At the r²SCAN ΔSCF level, the P_C-V_C associate in 4H-SiC (4H polytype, charge +1, on the C site with 4 Si at 1.89 Å and the C site with 4 Si at 1.88 to 1.90 Å, atom: P with 4 Si at 2.15 to 2.25 Å, part of the defect) (remark: such values missed their lab check, which had only other elements) shows a P 2p BE shift referenced to the phosphorus-on-silicon defect with charge +1 of -2.97 eV, an initial-state contribution to the P 2p core-level shift relative to substitutional P on the Si site in charge state +1 of -2.75 eV and a final-state relaxation contribution to the P 2p BE shift (reference: P on the Si sublattice at charge +1) of -0.22 eV.

At the r²SCAN ΔSCF level, P on N's site next to interstitial F in wurtzite GaN (P63mc) (charge +1, atom: P with 1 F at 1.68 Å and 3 Ga at 2.20 to 2.22 Å, part of the defect) (remark: such values missed their lab check, which had only other elements) shows a P 2p BE shift referenced to the phosphorus-on-gallium defect with charge +2 of -3.73 eV, an initial-state contribution to the P 2p core-level shift relative to substitutional P on the Ga site in charge state +2 of -3.41 eV and a final-state relaxation contribution to the P 2p BE shift (reference: P on the Ga sublattice at charge +2) of -0.32 eV.